Calculated properties

MgHg₃STe₃ (Amm2); AM05; calculated band-gap energy 0.0 eV
SnS (P2₁/m), -1% biaxial strain parallel to (001); rev-vdW-DF2; E_strain 1.543 meV atom⁻¹; average in-plane normal stress (+ tensile, − compressive) -0.993 GPa
CaTa7O9 (P4/mmm); r2SCAN; c33 410.5 GPa; c44 79.14 GPa; Voigt-Reuss-Hill Poisson ratio ν_VRH 0.273; polycrystalline longitudinal elastic wave velocity vl 5.981 km s⁻¹; transverse elastic wave velocity in the polycrystal 3.343 km s⁻¹; Debye temperature (elastic) 477.4 K
Cu₃NiTe₄ (P4̄3m); r²SCAN+rVV10; V/N 23 Å^3/atom
Pb₂RuTaO₆ (P4/mmm), biaxially strained by +2% in the (110) plane, cell otherwise fixed; PET-OMat-S (machine-learned potential); E_strain 11.44 meV atom⁻¹; average in-plane normal stress (+ tensile, − compressive) 6.621 GPa
LaZn₂GaAl (Imm2), -0.5% biaxial strain parallel to (001); v2-sregTM; D(E) averaged from about 0.2 eV below to about 0.2 eV above EF 0.285 states/eV per atom
CrPt₇ (Fm3̄m); PBEsol+SOC; D(E) averaged from about 0.2 eV below to about 0.2 eV above EF 1.452 states/eV per atom; largest atomic spin magnetic moment 2.936 μ_B; largest orbital moment magnitude on any atom 0.164 μ_B
Fe₃CoMnNi (P4mm), -1.6% biaxial strain parallel to (001); PBEsol+SOC; magnetic moment per atom 1.8 μ_B/atom
HfTiFe₃Sb₂ (P1); MACE-MPA-0 (machine-learned potential); V/N 16 Å^3/atom
MnAl2 (P4/mmm); LDA (remark: doubtful); V/N 15 Å^3/atom
Ni₄SiGe (Pmn2₁); r²SCAN+rVV10; D(E) averaged from about 0.4 eV below to about 0.4 eV above EF 0.408 states/eV per atom
W₅Rh (P4/mmm); PBEsol; formation enthalpy 0.1 eV/atom
C₂₃H₁₁F₅O₂S₂ (P1̄); LDA; calculated band-gap energy 1.6 eV
Na₂HgMnCl₆ (R3), magnetic moments reversed on every other (101̄1) plane; r2SCAN; magnetic moment per atom 0.0 μ_B/atom
MnBi2O6 (P-31m); r2SCAN (remark: not the ground state; doubtful); average nearest-neighbor distance 2.015 Å
CuV₂O₆ (P1̄), under uniaxial strain of -1% in the [001] direction; PBEsol; V/N 13 Å^3/atom
Mg₂GeO₄ (C2/m), using the Mg₂SnO₄ cell parameters; r2SCAN (remark: doubtful: a control may not isolate what it is meant to, or may not be quite as described); average nearest-neighbor distance 1.909 Å; avg. NN distance at the Ge site (6 neighbors) 1.968 Å
C10H8Br2F2Sb2Pt (P-1), +1% biaxial strain in the (100) plane; rVV10; calculated band-gap energy 0.2 eV
WN₂ (R3̄m); LDA; formation enthalpy -0.4 eV/atom
CsHgN₃O₆ (R3), -1.5% biaxial strain parallel to (0001); PBEsol (remark: doubtful: two programs disagree under PBEsol); electron band mass 0.38 mₑ
SnIn₄Te₇ (P3̄m1); v2-sregTM; D(E) averaged from about 0.4 eV below to about 0.4 eV above EF 0.307 states/eV per atom
TiNiCu2 (P21/m), +1% biaxial strain in the (001) plane; r2SCAN; V/N 13 Å^3/atom
FeZn₁₂ (Im3̄); mBEEF; magnetic moment per atom 0.2 μ_B/atom
NbTaGe (P4/nmm); vdW-DF2; D(E) averaged from about 0.2 eV below to about 0.2 eV above EF 0.536 states/eV per atom
SrAg₂SnS₄ (I222); HSE06; V/N 24 Å^3/atom
BaLa₂Se₃ (P3̄m1); OFR2 (remark: doubtful: the cell isn't fully relaxed); D(E) averaged from about 0.2 eV below to about 0.2 eV above EF 0.442 states/eV per atom
RhGe₂ (Fm3̄m); r2SCAN; bulk modulus B0 140 GPa
CdHg₂Zn₂S₅ (R3m); PBEsol; min. optical phonon freq. at Γ (imag. as negative) 20.86 cm^-1
Hf₂PtNiSi₄ (Pm), +1.5% biaxial strain parallel to (001); r2SCAN; distance from hafnium to the furthest atom in its first coordination sphere 3.496 Å; lattice strain perpendicular to the (001) planes -1.766 %
Y₆WO₁₂ (R3̄), under uniaxial strain of -1% in the [0001] direction; PBEsol; calculated band-gap energy 3.0 eV
Ti₈SnGeN₄O₂ (Imm2); r2SCAN; V/N 12 Å^3/atom
MgFeIr (Imma), 90° magnetic spiral; PBEsol; magnetic moment per atom 0.0 μ_B/atom